r²SCAN gives a Ga atom (with a share of the trapped electrons; neighbours O at 1.85, 1.88 and 2.09 Å; nearest metal Ga at 2.52 Å; 1.67 Å from the defect) at an O vacancy holding one H (charge -1; as H on metal; the missing O was bonded to 2 Ga and 1 Zn; nearest metals Ga at 1.2 Å, Ga at 1.7 Å, Zn at 2.7 Å, Ga at 3.5 Å and Zn at 3.6 Å) in non-crystalline Ga-Zn oxide of metal composition Ga:Zn = 1:1 (remark: not checked against measurements; a learned potential made the glass; metals trap two of the electrons; without the cell's charged background, about 0.2 eV higher per unit of positive charge; with the core hole its sign may differ) an initial-state Ga 1s core-level binding energy shift relative to the Ga average in the defect-free film of 0.44 eV and an initial-state Ga 1s core-level binding energy shift relative to the same atom in the defect-free structure of 0.06 eV.

r²SCAN predicts that a Ga atom (bonded to 4 O; to 5 O without the defect; 2.07 Å from the defect) at an O vacancy (charge +2; the missing O was bonded to 1 In, 1 Ga and 2 Zn; nearest metals Ga at 2.1 Å, Zn at 2.4 Å, In at 2.6 Å, Zn at 2.8 Å and In at 3.1 Å) in amorphous In-Ga-Zn oxide (In:Ga:Zn = 2:1:2) (remark: not checked against measurements; a learned potential made the glass; includes a lasting rearrangement of the glass; without the cell's charged background, about 0.2 eV higher per unit of positive charge; with the core hole its sign may differ) has an initial-state Ga 1s core-level binding energy shift relative to the Ga average in the defect-free film of 0.46 eV and an initial-state Ga 1s core-level binding energy shift relative to the same atom in the defect-free structure of 0.39 eV.

r²SCAN gives a Ga atom (bonded to 4 O; 2.84 Å from the defect) at interstitial H (charge +1; as a hydroxyl; nearest metals Ga at 2.3 Å, Ga at 2.7 Å, In at 2.7 Å, Ga at 2.8 Å and Ga at 2.9 Å) in non-crystalline In-Ga oxide of metal composition In:Ga = 1:2 (remark: not checked against measurements; a learned potential made the glass; includes a lasting rearrangement of the glass; without the cell's charged background, about 0.2 eV higher per unit of positive charge; with the core hole its sign may differ) an initial-state Ga 1s core-level binding energy shift relative to the Ga average in the defect-free film of 0.30 eV and an initial-state Ga 1s core-level binding energy shift relative to the same atom in the defect-free structure of 0.10 eV.

r²SCAN gives a Ga atom (bonded to 5 O; 3.92 Å from the defect) at interstitial H (charge -1; as H on metal; nearest metals Ga at 1.5 Å, Ga at 2.5 Å, Ga at 2.8 Å, Ga at 2.9 Å and Ga at 2.9 Å) in non-crystalline Ga-Zn oxide of metal composition Ga:Zn = 5:1 (remark: not checked against measurements; a learned potential made the glass; usually not the lowest form at this charge; includes a lasting rearrangement of the glass; without the cell's charged background, about 0.2 eV higher per unit of positive charge; with the core hole its sign may differ) an initial-state Ga 1s core-level binding energy shift relative to the Ga average in the defect-free film of -0.40 eV and an initial-state Ga 1s core-level binding energy shift relative to the same atom in the defect-free structure of -0.36 eV.

r²SCAN predicts that a Ga atom (bonded to 5 O; 3.62 Å from the defect) at an O vacancy holding one H (charge -1; as H on metal; the missing O was bonded to 1 In, 1 Ga and 1 Zn; nearest metals In at 1.8 Å, Zn at 2.1 Å, Ga at 2.3 Å, In at 3.2 Å and In at 3.3 Å) in amorphous In-Ga-Zn oxide (In:Ga:Zn = 2:3:1) (remark: not checked against measurements; a learned potential made the glass; it may ionize in a larger cell; metals trap two of the electrons, and in HSE06 such forms are almost never as stable as charge +1; includes a lasting rearrangement of the glass; without the cell's charged background, about 0.2 eV higher per unit of positive charge; with the core hole its sign may differ) has an initial-state Ga 1s core-level binding energy shift relative to the Ga average in the defect-free film of -0.29 eV and an initial-state Ga 1s core-level binding energy shift relative to the same atom in the defect-free structure of -0.01 eV.

r²SCAN gives a Ga atom (bonded to 4 O; 3.04 Å from the defect) at an O vacancy with one H 2.3 Å away (charge -1; as H on metal; the missing O was bonded to 2 In and 1 Ga; the metals nearest to the vacant site are Ga at 1.4 Å, In at 1.8 Å, In at 2.2 Å, Ga at 3.3 Å and Zn at 3.5 Å) in a-InGaZnO4 obtained at a quenching rate of 3 K ps⁻¹ (remark: not checked against measurements; a learned potential made the glass; metals trap two of the electrons, and in HSE06 such forms are almost never as stable as charge +1; without the cell's charged background, about 0.2 eV higher per unit of positive charge; with the core hole its sign may differ) an initial-state Ga 1s core-level binding energy shift relative to the Ga average in the defect-free film of -0.17 eV and an initial-state Ga 1s core-level binding energy shift relative to the same atom in the defect-free structure of 0.06 eV.

r²SCAN predicts that a Ga atom (bonded to 4 O; 3.03 Å from the defect) at an O vacancy (charge 0; the missing O was bonded to 2 In and 1 Zn; nearest metals Zn at 1.3 Å, In at 2.1 Å, In at 2.2 Å, Ga at 2.9 Å and Ga at 3.0 Å) in amorphous In-Ga-Zn oxide (In:Ga:Zn = 2:1:3) (remark: not checked against measurements; a learned potential made the glass; with the core hole its sign may differ) has an initial-state Ga 1s core-level binding energy shift relative to the Ga average in the defect-free film of 0.24 eV and an initial-state Ga 1s core-level binding energy shift relative to the same atom in the defect-free structure of -0.04 eV.

r²SCAN predicts that a Ga atom (bonded to 4 O; 3.97 Å from the defect) at an O vacancy (charge 0; the missing O was bonded to 2 Ga and 1 Zn; nearest metals Ga at 1.2 Å, Ga at 1.5 Å, Zn at 2.7 Å, Ga at 3.5 Å and Zn at 3.6 Å) in non-crystalline Ga-Zn oxide of metal composition Ga:Zn = 2:1 (remark: not checked against measurements; a learned potential made the glass; includes a lasting rearrangement of the glass; with the core hole its sign may differ) has an initial-state Ga 1s core-level binding energy shift relative to the Ga average in the defect-free film of -0.47 eV and an initial-state Ga 1s core-level binding energy shift relative to the same atom in the defect-free structure of -0.27 eV.

r²SCAN predicts that a Ga atom (bonded to 4 O; 3.33 Å from the defect) at an O vacancy holding one H (charge -1; as H on metal; the missing O was bonded to 2 Ga and 1 Zn; nearest metals Ga at 1.5 Å, Ga at 1.7 Å, Zn at 2.3 Å, Ga at 3.2 Å and Ga at 3.3 Å) in amorphous InGaZnO_x (In/Ga/Zn molar ratio 1/3/2) (remark: not checked against measurements; a learned potential made the glass; metals trap two of the electrons, and in HSE06 such forms are almost never as stable as charge +1; without the cell's charged background, about 0.2 eV higher per unit of positive charge; with the core hole its sign may differ) has an initial-state Ga 1s core-level binding energy shift relative to the Ga average in the defect-free film of -0.19 eV and an initial-state Ga 1s core-level binding energy shift relative to the same atom in the defect-free structure of 0.07 eV.

r²SCAN predicts that a Ga atom (bonded to 5 O; 3.68 Å from the defect) at an O vacancy (charge +2; the missing O was bonded to 1 In, 2 Ga and 1 Zn; nearest metals Zn at 2.2 Å, Ga at 2.3 Å, Ga at 2.4 Å, In at 2.5 Å and Zn at 3.4 Å) in amorphous InGaZnO_x (In/Ga/Zn molar ratio 3/1/2) (remark: not checked against measurements; a learned potential made the glass; without the cell's charged background, about 0.2 eV higher per unit of positive charge; with the core hole its sign may differ) has an initial-state Ga 1s core-level binding energy shift relative to the Ga average in the defect-free film of -0.10 eV and an initial-state Ga 1s core-level binding energy shift relative to the same atom in the defect-free structure of 0.00 eV.

r²SCAN predicts that a Ga atom (neighbours O at 1.90, 1.93, 1.94 and 2.06 Å; H at 1.57 Å; nearest metal Ga at 3.04 Å; 1.57 Å from the defect) at an O vacancy holding one H (charge -1; as H on metal; the missing O was bonded to 1 In and 2 Ga; nearest metals In at 1.5 Å, Ga at 2.1 Å, Ga at 2.1 Å, In at 3.2 Å and Ga at 3.4 Å) in non-crystalline In-Ga oxide of metal composition In:Ga = 2:1 (remark: not checked against measurements; a learned potential made the glass; the structure isn't a minimum in HSE06; it may ionize in a larger cell; metals trap two of the electrons, and in HSE06 such forms are almost never as stable as charge +1; without the cell's charged background, about 0.2 eV higher per unit of positive charge; with the core hole its sign may differ) has an initial-state Ga 1s core-level binding energy shift relative to the Ga average in the defect-free film of -0.18 eV and an initial-state Ga 1s core-level binding energy shift relative to the same atom in the defect-free structure of -0.23 eV.

r²SCAN predicts that a Ga atom (with a share of the trapped electrons; neighbours O at 1.89, 1.91 and 1.94 Å; nearest metal Ga at 2.47 Å; 2.8 Å from the defect) at interstitial H (charge -1; as a hydroxyl; nearest metals Ga at 2.6 Å, In at 2.7 Å, Ga at 2.8 Å, Ga at 3.1 Å and Ga at 3.2 Å) in non-crystalline In-Ga oxide of metal composition In:Ga = 1:5 (remark: not checked against measurements; a learned potential made the glass; metals trap two of the electrons, and in HSE06 such forms are almost never as stable as charge +1; includes a lasting rearrangement of the glass; without the cell's charged background, about 0.2 eV higher per unit of positive charge; with the core hole its sign may differ) has an initial-state Ga 1s core-level binding energy shift relative to the Ga average in the defect-free film of 0.12 eV and an initial-state Ga 1s core-level binding energy shift relative to the same atom in the defect-free structure of 0.33 eV.

r²SCAN predicts that a Ga atom (bonded to 5 O; 3.39 Å from the defect) at interstitial H (charge -1; as a hydroxyl; nearest metals Ga at 2.3 Å, Ga at 2.5 Å, Ga at 2.7 Å, Ga at 2.8 Å and Ga at 3.0 Å) in Ga2O3 with an amorphous structure (remark: not checked against measurements; a learned potential made the glass; metals trap two of the electrons; includes a lasting rearrangement of the glass; without the cell's charged background, about 0.2 eV higher per unit of positive charge; with the core hole its sign may differ) has an initial-state Ga 1s core-level binding energy shift relative to the Ga average in the defect-free film of -0.06 eV and an initial-state Ga 1s core-level binding energy shift relative to the same atom in the defect-free structure of 0.22 eV.

r²SCAN gives a Ga atom (bonded to 4 O; 3.50 Å from the defect) at interstitial H (charge -1; as H on metal; nearest metals Ga at 1.6 Å, Ga at 2.7 Å, Ga at 2.9 Å, Zn at 3.2 Å and Zn at 3.4 Å) in amorphous InGaZnO_x (In/Ga/Zn molar ratio 1/2/1) (remark: not checked against measurements; a learned potential made the glass; usually not the lowest form at this charge; without the cell's charged background, about 0.2 eV higher per unit of positive charge; with the core hole its sign may differ) an initial-state Ga 1s core-level binding energy shift relative to the Ga average in the defect-free film of -0.01 eV and an initial-state Ga 1s core-level binding energy shift relative to the same atom in the defect-free structure of -0.11 eV.

r²SCAN predicts that a Ga atom (bonded to 5 O; 3.27 Å from the defect) at an O vacancy (charge +2; the missing O was bonded to 3 In and 1 Ga; nearest metals In at 2.0 Å, In at 2.1 Å, Ga at 2.3 Å, In at 2.5 Å and Ga at 3.3 Å) in non-crystalline In-Ga oxide of metal composition In:Ga = 1:1 (remark: not checked against measurements; a learned potential made the glass; without the cell's charged background, about 0.2 eV higher per unit of positive charge; with the core hole its sign may differ) has an initial-state Ga 1s core-level binding energy shift relative to the Ga average in the defect-free film of -0.24 eV and an initial-state Ga 1s core-level binding energy shift relative to the same atom in the defect-free structure of 0.17 eV.

r²SCAN predicts that a Ga atom (bonded to 4 O; 3.22 Å from the defect) at an O vacancy with one H 2.4 Å away (charge -1; as H on metal; the missing O was bonded to 4 Zn; the metals nearest to the vacant site are Zn at 1.6 Å, Zn at 1.6 Å, Zn at 1.8 Å, Zn at 2.3 Å and Zn at 3.2 Å) in non-crystalline Ga-Zn oxide of metal composition Ga:Zn = 1:5 (remark: not checked against measurements; a learned potential made the glass; the structure isn't a minimum in HSE06; it may ionize in a larger cell; metals trap two of the electrons, and in HSE06 such forms are almost never as stable as charge +1; without the cell's charged background, about 0.2 eV higher per unit of positive charge; with the core hole its sign may differ) has an initial-state Ga 1s core-level binding energy shift relative to the Ga average in the defect-free film of -0.33 eV and an initial-state Ga 1s core-level binding energy shift relative to the same atom in the defect-free structure of 0.01 eV.

r²SCAN predicts that a Ga atom (neighbours O at 1.89, 1.91, 1.98 and 2.11 Å; H at 1.61 Å; nearest metal In at 2.99 Å; 1.61 Å from the defect) at an O vacancy with one H 3.8 Å away (charge -1; as H on metal; the missing O was bonded to 1 Ga and 2 Zn; the metals nearest to the vacant site are In at 1.6 Å, In at 1.8 Å, Zn at 1.9 Å, Zn at 3.5 Å and In at 3.6 Å) in amorphous InGaZnO_x (In/Ga/Zn molar ratio 5/1/3) (remark: not checked against measurements; a learned potential made the glass; it may ionize in a larger cell; metals trap two of the electrons, and in HSE06 such forms are almost never as stable as charge +1; without the cell's charged background, about 0.2 eV higher per unit of positive charge; with the core hole its sign may differ) has an initial-state Ga 1s core-level binding energy shift relative to the Ga average in the defect-free film of 0.59 eV and an initial-state Ga 1s core-level binding energy shift relative to the same atom in the defect-free structure of 0.36 eV.

r²SCAN predicts that a Ga atom (bonded to 4 O; 3.39 Å from the defect) at interstitial H (charge -1; as H on metal; nearest metals Ga at 1.6 Å, In at 2.3 Å, In at 3.0 Å, Ga at 3.4 Å and In at 3.5 Å) in non-crystalline In-Ga oxide of metal composition In:Ga = 3:1 (remark: not checked against measurements; a learned potential made the glass; usually not the lowest form at this charge; includes a lasting rearrangement of the glass; without the cell's charged background, about 0.2 eV higher per unit of positive charge; with the core hole its sign may differ) has an initial-state Ga 1s core-level binding energy shift relative to the Ga average in the defect-free film of 0.10 eV and an initial-state Ga 1s core-level binding energy shift relative to the same atom in the defect-free structure of -0.16 eV.